Simulation summary

crystal  symmetry  case  method  remark  result
triclinic Mg2CdZn3Te6  P1  In_Mg center (site 2 of 2), substituted fraction x = 1/4  DFT (PBEsol)  doubtful  total magnetic moment per cell 0.302 μB; maximum local spin moment 0.065 μB
rhombohedral Ba2RuAlO6  R-3m  neutral Va_Al center (site 1 of 2), periodic cell with 40 atoms  r2SCAN+D3(BJ)  not the ground state  total magnetic moment per cell 9 μB; maximum local spin moment 1.680 μB
Ga3AlN4  P3m1  C substituting for N (site 8 of 8), 12.5% C  PBEsol0  doubtful  total magnetic moment per cell 0.120 μB; maximum local spin moment 0.067 μB
B1 burnt lime  -  Ge_O center, 3.7% Ge-doped  PBEsol+SOC  -  total magnetic moment per cell 1.987 μB; maximum local spin moment 0.662 μB; magnitude of the largest atomic orbital magnetic moment 0.165 μB